First-principles data

## OH-terminated α-cristobalite SiO2(101) with 4.9 single Si-OH groups per nm², band of the Si-O stretch of OH bonded to Hf and Si (one mode per cell) at the reacting site after the step O-HfBr3* + H2S → O-HfBr2(SH)* + HBr (earlier: HfBr4 binds at O-H and loses Br as HBr), computational cell 1.6 nm² in area
PBEsol results
remark: not checked against measurements; the product may have lower forms
surface-normal component of the infrared intensity per cell: 58 km/mol